Calculated properties

Crystal & Symmetry & System & expt. & Functional & Result \\
\hline
4H-ZnS & - & (10-10) face, 6.7 Å film & ZnS (phase not stated): ionisation energy 7.5 eV & PBEsol+D3 & valence band maximum below the vacuum level 6.06 eV \\
CsBiF6 & R-3 & - & - & LDA & theoretical VBM–CBM gap 3.33 eV \\
monoclinic ordered AlSb0.4P0.4As0.2 & C2 & - & - & MACE-MPA-0 (machine-learned potential) & formation energy -0.38 eV atom⁻¹ \\
triclinic ordered Sn0.25Si1.25Ge0.5C & P1 & neutral V_C (site 2 of 4), 24-atom cell, from the pure elements & - & LDA & defect formation energy 1.78 eV \\